First-principles data

Crystal	Space group	System	Method	Remark	Result	expt.
Li₃Mg₄Ge₄ (lithium magnesium germanide)	P4̄3m	-	DFT-r2SCAN	-	ρ 2.78 g/cc; decomposition energy ΔE_d (compound minus competing phases) 294 meV/atom; cohesive energy 2.52 eV/atom; total DOS at the Fermi energy 0.55 per eV per atom	-
Ba₂BiSbAs	Imm2	-	r2SCAN+rVV10	-	ρ 6.64 g/cc; decomposition energy ΔE_d (compound minus competing phases) 28 meV/atom; cohesive energy 3.60 eV/atom; total DOS at the Fermi energy 0.41 per eV per atom	-
CaBePH	P3m1	-	DFT-HSE06	-	calculated energy band gap 1.80 eV	-
ordered Cs₀.₅Rb₀.₅Br₂Cl	Pmn2₁	nonmagnetic calculation	r2SCAN+rVV10	-	formation energy -1.18 eV/atom	-
Ca₃Ni₆RuB₂ (calcium nickel ruthenium boride)	R3̄m	-	DFT-r2SCAN	-	V/N 13.5 Å^3/atom	-
Hg₂Si₂O₅	C2	-	DFT-HSE06	-	calculated energy band gap 4.62 eV	-
GaRhO₃ (gallium rhodium oxide)	R3̄	gap: HSE06, wavelength: 589, thickness: 500	r2SCAN with independent particles and HSE06's gap, at long wavelengths	-	static refractive index in the independent-particle approximation 2.38; zero-frequency birefringence at the independent-particle level 0.051	-
Ce₂ThO₆ (cerium thorium oxide)	Immm	-	DFT-r2SCAN	-	formation energy -3.87 eV/atom	-
PbBiVO₅ (lead bismuth vanadium oxide)	P1̄	-	DFT-r2SCAN	-	ρ 7.03 g/cc; decomposition energy ΔE_d (compound minus competing phases) -10 meV/atom; cohesive energy 4.94 eV/atom	-
PbTaSe₂ (lead tantalum selenide)	P6̄m2	-	DFT-PBEsol	-	intrinsic (phonon-limited) resistivity along the easy transport direction at 300 K 31.73 μΩ-cm; ratio of the resistivity along the least conductive direction to that along the most conductive 2.90; ρ_ph(77 K) from Ziman's resistivity formula 8.55 μΩ-cm; phonon-limited TCR at 300 K 0.35 % per K; Drude transport lifetime τ_tr at T = 300 K 6.4 fs; plasma frequency (PBEsol) 4.35 eV	-
orthorhombic Ca₂Si	-	-	DFT-r2SCAN	-	ρ 2.18 g/cc; cohesive energy 3.49 eV/atom	density 2.17 g/cm³ (PbCl2 type)
ThCl4	I41/amd	compare: structure	LDA against the same structure	-	relative energy ΔE_LDA with respect to the trial's reported lower-energy structure 15 meV/atom	-
CsCrCl₃ (cesium chromium chloride)	Pm3̄m	-	r2SCAN+rVV10	-	net magnetic moment μ 0.80 Bohr magnetons per atom	-
La₂NI₂Cl	Ibam	-	DD-r2SCANH with spin-orbit coupling	-	calculated energy band gap 4.39 eV	-
intermetallic Au₂AgIn	Pmmn	-	DFT-r2SCAN	-	V/N 18.4 Å^3/atom	-
KHBr₂	I4/mcm	-	G0W0 with spin-orbit coupling	-	calculated energy band gap 7.13 eV	-
Ge2Te3I4	C2/m	-	r2SCAN+D4	-	formation energy -0.13 eV/atom	-
Ca₂Cu₃O₅ (calcium copper oxide)	Cmmm	-	rev-vdW-DF2	-	formation energy -1.67 eV/atom	-
Cu2AlBS4	I-42m	temperature: 300	Boltzmann equation in r2SCAN	-	mean phonon thermal conductivity at 300 K calculated with the r2SCAN functional 8.9 W m⁻¹ K⁻¹; minimum principal component of κ_ph(300 K) from the BTE at the r²SCAN level 7.57 W m⁻¹ K⁻¹; highest-to-lowest directional ratio of lattice thermal conductivity κ_l at 300 K obtained by solving the BTE with r2SCAN force constants 1.27; r2SCAN Boltzmann-equation mean phonon linewidth relative to frequency at 300 K 1.8 %; relative coherence contribution to the lattice thermal conductivity at 300 K (BTE, r2SCAN) 2 %	-
LaNiIn3Sn	Cmcm	-	DFT-r2SCAN	-	ρ 7.88 g/cc; cohesive energy 3.65 eV/atom; total DOS at the Fermi energy 0.40 per eV per atom	-
TbNi₂H₆ (terbium nickel hydride)	P4/mmm	-	DFT-r2SCAN	4f levels left out	calculated energy band gap 0.00 eV	-
TaMoN (tantalum molybdenum nitride)	P4/nmm	-	optB86b-vdW	-	ρ 13.06 g/cc; decomposition energy ΔE_d (compound minus competing phases) 4 meV/atom; total DOS at the Fermi energy 0.25 per eV per atom	-
Sn3Sb5	P-3m1	-	DFT-r2SCAN	-	charge-current spin polarization P_j (majority spin positive) 0.0 %; lowest intraband plasma frequency over all polarization directions 2.55 eV; maximum plasma frequency over all directions 3.98 eV; ρ × λ 26.0 10⁻¹⁶ Ω m²; ρ_0λ along the optimal transport axis 21.2 10⁻¹⁶ Ω m²; (ρλ)_max (worst axis) 46.8 10⁻¹⁶ Ω m²	-
Sn3W8Se19	P3	-	DFT-r2SCAN	-	V/N 24.9 Å^3/atom	-